Relaxed structures from a DFT study of a regular O atom near the interface of amorphous SiO2 on amorphous InGaZnO4 (model 2)

They can include metastable forms and reference structures, such as a clean host or a free molecule. Learned potentials proposed many of the starting structures, and made any amorphous part.

A reaction's end (Ga20HIn20O150Si35Zn20, charge +1), relaxed in r2SCAN:
246
Lattice="11 0 0 0 11 0 0 0 26.7144" pbc="T T T"
O 4.758 3.209 0
In 0.001 9.053 0.024
In 8.46 5.859 0.121
O 3.517 9.079 0.093
Zn 9.042 1.188 0.232
O 7.007 1.511 0.179
Zn 10.757 3.536 0.608
O 7.245 4.021 0.574
O 6.721 6.96 0.709
O 6.805 9.528 0.891
Zn 5.909 0.217 0.96
O 9.758 10.559 0.976
Ga 2.556 10.528 1.069
Zn 2.692 7.582 1.21
O 9.728 7.804 1.236
Zn 2.377 2.55 1.737
O 3.985 6.258 1.666
O 4.243 0.051 1.766
O 9.579 2.427 1.792
O 1.456 9.184 1.787
O 1.056 4.081 2.012
O 1.64 0.846 2.135
O 9.128 5.349 2.1
In 8.502 9.257 2.239
Zn 10.736 6.602 2.337
Zn 10.586 0.735 2.44
In 7.938 3.469 2.588
In 5.761 6.667 2.559
O 1.518 6.85 2.928
O 3.535 3.324 3.005
In 2.865 5.258 3.156
O 6.65 2.035 3.372
O 7.505 7.669 3.427
Ga 4.611 10.275 3.434
O 8.98 10.835 3.535
O 6.801 5.102 3.645
Ga 1.659 8.607 3.607
O 3.568 8.77 3.669
O 6.413 10.221 3.74
In 0.098 3.608 3.792
Ga 8.536 6.018 3.834
Zn 4.867 2.417 4.013
Zn 1.969 0.815 4.208
O 0.222 1.639 4.256
Ga 7.41 0.699 4.429
O 9.193 4.098 4.402
O 4.493 6.275 4.381
O 10.105 6.8 4.401
O 3.907 0.64 4.457
O 0.965 10.018 4.607
Zn 10.123 0.104 5.142
O 1.583 4.652 5.074
Zn 6.943 8.717 5.087
Ga 5.778 5.19 5.33
Ga 3.769 7.743 5.392
O 1.841 7.786 5.537
O 4.623 3.669 5.608
O 8.681 1.377 5.657
O 5.058 9.052 5.921
Ga 2.82 3.607 6.077
In 0.267 6.359 6.098
O 6.736 6.812 6.126
O 8.362 9.58 6.103
O 6.217 0.988 6.231
O 2.466 1.787 6.275
In 9.079 3.303 6.422
O 7.071 4.284 6.409
Ga 1.149 9.457 6.446
In 4.334 0.115 6.488
O 4.077 6.673 6.949
O 0.019 10.931 6.92
O 9.592 5.364 7.059
Zn 6.188 2.725 7.237
Zn 7.909 0.438 7.293
Ga 0.961 1.429 7.341
O 10.981 2.987 7.303
Ga 7.811 5.861 7.305
O 2.731 9.919 7.256
Zn 5.609 7.817 7.444
O 10.932 8.314 7.48
Ga 9.132 8.881 7.575
O 2.777 4.117 7.874
O 8.068 2.339 8.125
O 1.191 6.159 8.151
Ga 3.086 6.006 8.292
Zn 0.738 4.274 8.478
O 8.349 7.457 8.483
O 4.479 0.632 8.597
O 8.444 10.172 8.774
Zn 3.401 2.495 8.885
O 1.726 1.423 9.029
O 5.411 3.05 8.991
O 7.229 5.311 9.014
O 5.49 8.783 9.02
In 3.591 9.756 9.156
Ga 0.733 7.774 9.252
O 2.674 7.796 9.551
O 4.284 5.775 9.695
Ga 8.635 2.729 9.812
Ga 5.726 4.645 9.843
Ga 8.772 6.1 9.845
Zn 9.938 10.562 9.996
O 9.981 1.503 10.066
O 0.548 9.485 10.092
In 7.181 8.882 10.199
O 9.38 4.372 10.324
Ga 0.707 1.989 10.432
O 1.142 3.836 10.428
O 10.534 6.867 10.406
In 5.296 1.319 10.461
O 3.718 2.66 10.936
Ga 3.772 7.073 11.026
O 7.395 2.071 11.092
O 3.53 10.658 11.062
O 8.032 7.076 11.264
O 6.194 10.545 11.282
Zn 10.923 5.05 11.383
O 8.852 9.681 11.496
Ga 2.748 3.999 11.631
O 6.026 4.694 11.653
O 5.403 7.779 11.719
In 1.621 10.088 11.803
O 0.775 0.998 11.954
O 2.837 5.784 11.965
In 7.79 0.365 12.336
In 9.73 7.867 12.373
O 2.839 8.389 12.353
In 4.644 9.589 12.534
Zn 6.801 3.29 12.665
In 6.73 6.315 12.752
O 0.011 6.089 13.018
O 1.757 3.577 13.092
Zn 1.811 6.989 13.169
O 6.162 1.657 13.399
O 0.275 8.981 13.358
O 7.98 4.455 13.732
In 1.039 1.768 13.861
O 8.276 7.387 13.957
O 1.966 10.837 13.996
O 10.263 3.068 14.075
O 8.317 10.912 14.195
O 5.411 6.257 14.32
O 5.052 10.477 14.288
Si 5.335 1.008 14.649
In 0.753 4.724 14.552
Si 0.849 9.857 14.627
Si 8.982 3.76 14.779
O 3.937 1.861 14.888
O 1.846 6.431 15.179
O 10.746 10.92 15.207
Si 5.236 7.309 15.463
Si 8.062 7.827 15.496
O 3.841 8.075 15.508
Si 9.167 10.565 15.474
O 1.621 3.027 15.579
O 6.503 8.275 15.712
O 8.161 2.819 15.786
O 9.843 4.864 15.806
O 1.367 8.933 15.835
O 9.111 8.986 15.863
Si 3.159 2.737 15.996
O 6.149 1.169 16.066
Si 2.359 7.686 16.071
O 4.024 4.123 16.204
O 8.207 6.65 16.645
O 8.648 0.399 16.745
Si 7.575 1.599 16.679
O 5.298 6.37 16.97
Si 9.318 5.596 17.205
H 6.212 6.482 17.307
O 3.021 1.965 17.399
Si 4.732 4.798 17.457
O 2.567 7.465 17.647
O 6.118 4.224 17.941
O 10.467 6.323 18.073
O 7.482 2.097 18.216
O 8.655 4.505 18.167
O 0.688 0.836 18.312
Si 1.993 1.801 18.629
Si 7.416 3.62 18.707
O 3.711 4.932 18.656
O 1.426 3.222 19.164
Si 2.569 7.939 19.202
O 9.899 9.793 19.224
O 2.988 9.476 19.425
Si 10.848 0.103 19.512
O 2.944 1.111 19.741
Si 10.828 6.595 19.667
O 1.104 7.57 19.745
O 3.633 7.087 20.056
Si 3.807 5.498 20.189
O 9.9 1.18 20.29
O 7.328 3.756 20.292
O 0.116 5.158 20.375
O 9.665 7.454 20.409
Si 2.594 10.695 20.435
Si 1.25 4 20.582
Si 9.297 9.033 20.576
O 0.995 10.632 20.567
O 5.262 5.264 20.771
O 7.705 9.102 20.926
O 2.633 4.756 20.99
Si 6.445 4.432 21.474
Si 9.395 0.638 21.749
O 0.979 2.878 21.713
O 7.774 0.587 21.848
O 9.847 10.03 21.785
O 3.249 10.681 21.88
Si 7.242 10.065 22.187
O 5.765 3.241 22.305
O 7.305 5.46 22.328
O 5.652 9.923 22.275
O 10.05 1.557 22.894
Si 4.401 10.641 22.995
Si 0.478 2.293 23.14
O 8.78 7.447 23.339
O 9.631 5.04 23.395
O 4.909 1.08 23.523
Si 8.265 5.915 23.549
Si 5.281 2.632 23.699
O 7.863 9.793 23.665
O 1.39 1.249 24.003
O 3.918 3.361 24.232
O 0.491 3.516 24.174
O 3.804 9.841 24.249
O 0.96 6.031 24.273
Si 8.872 8.714 24.351
Si 10.793 4.922 24.488
O 6.453 2.898 24.794
O 3.263 7.303 24.818
O 10.325 9.191 24.793
O 7.6 5.686 24.97
Si 3.998 8.662 25.328
Si 2.063 6.38 25.403
O 5.596 8.406 25.415
Si 1.201 1.286 25.634
Si 3.449 3.536 25.765
O 8.165 8.265 25.764
O 10.261 4.923 26.039
O 2.721 4.96 25.961
O 10.783 1.863 26.162
O 1.523 10.823 26.238
O 2.376 2.36 26.272
Si 6.377 2.974 26.419
Si 6.744 8.309 26.521
O 1.31 7.181 26.587

A reaction's end (Ga20HIn20O150Si35Zn20, charge +1), relaxed in HSE06:
246
Lattice="11 0 0 0 11 0 0 0 26.7144" pbc="T T T"
In 0.011 9.067 0.041
In 8.396 5.746 0.074
O 3.534 9.095 0.067
Zn 9.032 1.181 0.201
O 6.975 1.462 0.151
Zn 10.746 3.534 0.61
O 7.23 3.959 0.562
O 6.74 6.915 0.704
Zn 5.897 0.136 0.909
O 6.833 9.476 0.896
O 9.766 10.579 0.969
Ga 2.567 10.546 1.063
Zn 2.718 7.6 1.195
O 9.79 7.872 1.301
O 9.541 2.42 1.75
Zn 2.367 2.588 1.739
O 4.016 6.294 1.693
O 4.254 0.031 1.77
O 1.494 9.195 1.783
O 1.025 4.09 2.025
O 1.658 0.868 2.125
O 9.105 5.359 2.058
In 8.536 9.27 2.245
Zn 10.759 6.588 2.316
Zn 10.584 0.771 2.42
In 7.952 3.466 2.599
In 5.792 6.68 2.568
O 1.544 6.858 2.927
O 3.524 3.361 3.011
In 2.902 5.297 3.174
O 6.657 2.068 3.402
O 7.515 7.681 3.427
Ga 4.614 10.293 3.451
O 8.975 10.847 3.534
O 6.819 5.119 3.645
Ga 1.677 8.614 3.602
O 3.575 8.791 3.697
In 0.135 3.634 3.832
Ga 8.552 6.027 3.8
O 6.409 10.24 3.761
Zn 4.86 2.441 4.017
Zn 1.968 0.809 4.189
O 0.229 1.658 4.233
Ga 7.414 0.713 4.426
O 9.212 4.09 4.375
O 4.512 6.298 4.393
O 10.127 6.766 4.381
O 3.908 0.656 4.47
O 0.977 10.019 4.6
Zn 10.13 0.132 5.132
O 1.597 4.674 5.087
Zn 6.947 8.732 5.093
Ga 5.8 5.207 5.329
Ga 3.774 7.763 5.404
O 1.839 7.8 5.545
O 4.63 3.706 5.606
O 8.677 1.391 5.658
O 5.062 9.067 5.94
Ga 2.836 3.636 6.087
In 0.267 6.382 6.098
O 6.73 6.813 6.14
O 8.363 9.589 6.119
O 6.211 1.001 6.254
O 2.475 1.822 6.281
In 9.079 3.313 6.41
O 7.09 4.292 6.405
Ga 1.162 9.475 6.443
In 4.342 0.126 6.496
O 0.042 10.953 6.898
O 9.596 5.374 7.019
O 4.055 6.708 6.966
Zn 7.91 0.444 7.29
Ga 0.966 1.455 7.326
Zn 6.209 2.741 7.251
O 10.977 3.005 7.286
Ga 7.824 5.87 7.3
O 2.741 9.939 7.264
Zn 5.603 7.822 7.456
O 10.939 8.339 7.486
Ga 9.136 8.888 7.582
O 2.777 4.144 7.88
O 8.081 2.352 8.132
O 1.177 6.174 8.16
Ga 3.071 6.032 8.302
Zn 0.746 4.279 8.474
O 8.368 7.451 8.466
O 4.475 0.644 8.612
O 8.439 10.167 8.783
Zn 3.393 2.511 8.89
O 1.708 1.459 9.019
O 5.413 3.07 8.998
O 7.206 5.345 9.005
O 5.493 8.793 9.036
In 3.601 9.764 9.158
Ga 0.71 7.786 9.263
O 2.653 7.816 9.561
O 4.272 5.8 9.701
Ga 8.623 2.734 9.828
Ga 5.715 4.671 9.843
Ga 8.74 6.122 9.854
Zn 9.906 10.579 10.032
O 9.971 1.519 10.089
O 0.504 9.481 10.119
In 7.17 8.929 10.205
O 9.34 4.392 10.33
In 5.302 1.35 10.45
Ga 0.699 1.993 10.434
O 1.12 3.84 10.439
O 10.506 6.881 10.42
O 3.725 2.681 10.935
Ga 3.739 7.086 11.034
O 7.382 2.067 11.104
O 3.487 10.637 11.056
O 7.996 7.118 11.255
O 6.154 10.571 11.287
Zn 10.889 5.058 11.384
O 8.804 9.702 11.519
Ga 2.726 3.997 11.635
O 6.048 4.712 11.648
O 5.354 7.798 11.745
In 1.591 10.081 11.805
O 0.793 1.006 11.95
O 2.823 5.781 11.96
In 7.732 0.367 12.373
In 9.702 7.876 12.375
O 2.802 8.394 12.366
In 4.598 9.607 12.531
Zn 6.804 3.308 12.681
In 6.685 6.352 12.732
O 10.994 6.084 13.028
O 1.757 3.575 13.103
Zn 1.793 6.974 13.17
O 6.154 1.669 13.42
O 0.234 8.995 13.355
O 7.991 4.416 13.767
In 1.043 1.769 13.857
O 8.249 7.374 13.942
O 1.926 10.839 14.002
O 10.278 3.051 14.093
O 8.323 10.928 14.208
O 5.419 6.231 14.328
O 5.05 10.483 14.271
In 0.743 4.712 14.555
Si 0.82 9.849 14.63
Si 5.33 1.006 14.659
Si 8.992 3.723 14.802
O 3.933 1.851 14.903
O 1.837 6.41 15.176
O 10.727 10.89 15.247
Si 5.232 7.278 15.469
Si 8.048 7.797 15.487
O 3.839 8.043 15.503
Si 9.149 10.541 15.488
O 1.622 3.017 15.575
O 6.493 8.246 15.716
O 8.192 2.766 15.807
O 9.847 4.831 15.823
O 1.367 8.909 15.81
O 9.091 8.958 15.845
Si 3.15 2.726 16.005
O 6.142 1.156 16.074
Si 2.353 7.666 16.059
O 4.01 4.111 16.214
O 8.208 6.623 16.631
Si 7.57 1.564 16.693
O 8.613 0.343 16.771
O 5.298 6.345 16.972
Si 9.311 5.574 17.208
H 6.21 6.458 17.305
O 3.016 1.957 17.406
Si 4.729 4.778 17.461
O 2.56 7.449 17.633
O 6.112 4.193 17.926
O 10.45 6.304 18.08
O 7.474 2.074 18.225
O 8.639 4.489 18.166
O 0.696 0.831 18.326
Si 2 1.79 18.641
Si 7.406 3.599 18.701
O 3.723 4.924 18.667
O 1.444 3.211 19.181
Si 2.567 7.928 19.183
O 9.913 9.787 19.228
O 2.984 9.464 19.394
Si 10.861 0.092 19.521
O 2.956 1.091 19.742
Si 10.83 6.584 19.664
O 1.106 7.555 19.726
O 3.631 7.087 20.044
Si 3.811 5.503 20.192
O 9.915 1.167 20.297
O 7.308 3.745 20.28
O 0.127 5.151 20.371
O 9.681 7.451 20.412
Si 2.606 10.67 20.42
Si 1.262 3.999 20.587
Si 9.315 9.027 20.575
O 1.01 10.616 20.567
O 5.264 5.283 20.778
O 7.727 9.095 20.925
O 2.639 4.761 20.994
Si 6.449 4.442 21.462
O 0.988 2.886 21.721
Si 9.414 0.627 21.753
O 9.863 10.022 21.785
O 7.798 0.573 21.86
O 3.272 10.625 21.857
Si 7.272 10.05 22.191
O 5.773 3.265 22.308
O 7.337 5.471 22.282
O 5.684 9.914 22.267
O 10.066 1.552 22.891
Si 4.424 10.626 22.967
Si 0.485 2.297 23.141
O 8.805 7.434 23.34
O 9.64 5.035 23.388
O 4.901 1.083 23.463
Si 8.275 5.908 23.522
Si 5.276 2.626 23.678
O 7.885 9.77 23.669
O 1.397 1.257 24.003
O 3.916 3.349 24.217
O 0.491 3.518 24.173
O 3.856 9.837 24.238
O 0.963 6.028 24.277
Si 8.891 8.692 24.359
Si 10.796 4.922 24.484
O 6.44 2.861 24.784
O 3.27 7.312 24.796
O 10.332 9.177 24.815
O 7.575 5.659 24.919
Si 4.021 8.657 25.315
Si 2.077 6.388 25.391
O 5.612 8.375 25.43
Si 1.204 1.3 25.631
Si 3.45 3.538 25.745
O 8.184 8.219 25.762
O 2.751 4.974 25.939
O 10.246 4.921 26.027
O 10.786 1.869 26.15
O 1.536 10.844 26.237
O 2.366 2.385 26.263
Si 6.355 2.922 26.405
Si 6.769 8.264 26.522
O 1.336 7.185 26.579
O 4.747 3.191 26.697
